adsorbed Ir monomer on Cu(110) stretched biaxially by 1.5% by r²SCAN+rVV10 (remark: this method missed its lab check on metal adatoms; the adatom is metastable, as it's lower once it enters or rearranges the surface) => atomic adsorption energy with respect to the isolated atom (negative means binding) -5.581 eV
isolated Rh adatom on Ir(100) by RPBE (remark: the same calculation in r2SCAN+rVV10 missed its lab check on metal adatoms) => atomic adsorption energy with respect to the isolated atom (negative means binding) -4.918 eV